Formula, Case, Theory, Remark, Result
"extra H₂O molecule, whole or dissociated into two OH groups, in amorphous Ga-Zn oxide (Ga:Zn = 1:2)", "charge 0, as two hydroxyls, with O bonded to Ga at 1.92 Å, Zn at 2.00 Å, Zn at 2.19 Å, and O bonded to Ga at 1.86 Å, Zn at 1.95 Å", DFT (r2SCAN), a learned potential made the glass, highest harmonic wavenumber of the defect with the host atoms frozen 3387 cm^-1; mean atoms-in-molecules (AIM) charge of that oxygen -1.30 e
substitutional N on the O site in amorphous Ga-Zn-O (Ga:Zn = 5:1), "charge -1, as a nitride ion, with N bonded to Ga at 1.82 Å, Ga at 1.84 Å, Ga at 1.86 Å", DFT (r2SCAN), a learned potential made the glass, highest harmonic wavenumber of the defect with the host atoms frozen 820 cm^-1; Bader charge on that N atom -1.60 e
substitutional N on the O site in amorphous In-Ga-O (In:Ga = 1:5), "charge -1, as a nitride ion, with N bonded to Ga at 1.84 Å, Ga at 1.84 Å, In at 2.02 Å", DFT (r2SCAN), a learned potential made the glass, highest harmonic wavenumber of the defect with the host atoms frozen 851 cm^-1; Bader charge on that N atom -1.57 e
one F atom replacing one O atom in amorphous In-Ga-Zn oxide (In:Ga:Zn atomic ratio 2:1:1), "charge +1, as a fluoride ion, with F bonded to Zn at 1.98 Å, In at 2.18 Å", DFT (r2SCAN), a learned potential made the glass, highest harmonic wavenumber of the defect with the host atoms frozen 416 cm^-1; Bader charge on that F atom -0.80 e
interstitial F in amorphous In-Ga-O with an In/Ga atomic ratio of 3/1, "charge -1, as a fluoride ion, with F bonded to Ga at 1.98 Å, In at 2.24 Å", DFT (r2SCAN), a learned potential made the glass, highest harmonic wavenumber of the defect with the host atoms frozen 413 cm^-1; Bader charge on that F atom -0.82 e
O interstitial in amorphous In-Ga-Zn-O (In:Ga:Zn = 2:3:1), "charge -2, as an oxide ion, with O bonded to Ga at 1.91 Å, In at 2.08 Å, In at 2.23 Å, In at 2.45 Å", DFT (r2SCAN), a learned potential made the glass, highest harmonic wavenumber of the defect with the host atoms frozen 548 cm^-1; Bader charge on that O atom -1.27 e